{"compound": "Sr₂Pt₂Al₃GaSi₂", "space_group": "#5", "method": "SG4", "V/N [Å^3/atom]": 19}
{"compound": "LaAlGe₂", "space_group": "#63", "method": "PET-OMAD-S (machine-learned potential)", "V/N [Å^3/atom]": 22}